amorphous Al₂O₃ with 7.2 OH per 100 Å² of surface, pentakis(dimethylamido)tantalum adsorbed, 1.11 nm² supercell; r2SCAN+rVV10 (remark: crowded by its periodic images; includes a rearrangement of the surface; one patch of a glass that a learned potential made; the slab has a lower form); shortest distance from the molecule's Ta to the surface's O 2.10 Å; shortest distance from the molecule's N to the surface's Al 1.99 Å; elongation of the molecule's most stretched Ta-N bond on adsorption 19 %; net Bader charge of the adsorbed molecule -0.09 e
methylated amorphous SiO₂ with 2.8 Si-CH₃/nm² and 1.4 OH/nm² (model of SiOCH), TaCl5 adsorbed, 1.45 nm² supercell; r2SCAN+rVV10 (remark: one patch of a glass that a learned potential made; the slab may have a lower form); shortest distance from the molecule's Ta to the surface's O 2.27 Å; shortest distance from the molecule's Cl to the surface's H 2.46 Å; net Bader charge of the adsorbed molecule -0.05 e